First-principles data

gaseous HfFCl2 (name: dichlorofluorohafnium) was studied in ωB97M-V//ωB97X-D3(BJ), where its Hf 6s contribution to the orbital occupied by the extra electron at the optimized anion geometry equals 47 %, its Hf 5d contribution to the orbital occupied by the extra electron at the optimized anion geometry equals 46 %, its fraction of the relaxed anion's excess-electron orbital outside the occupied free-atom shells equals 6 % and its RMS orbital radius of the additional electron in the relaxed negative ion equals 2.0 Å.
Within optB88-vdW//r2SCAN+rVV10, the reaction C6H13S* → C6H12 + SH* at a full inhibitor layer of hexanethiol (bound by HexSH → C6H13S* + ½ H2; 6.1 per nm²) on bare W(110) (1.48 nm² cell) (remark: r2SCAN+rVV10 missed its lab check on layers' densities and losses; the reference surface relaxed to a lower form; the saddle may be that of another motion) is found to have a reaction barrier of 1.78 eV.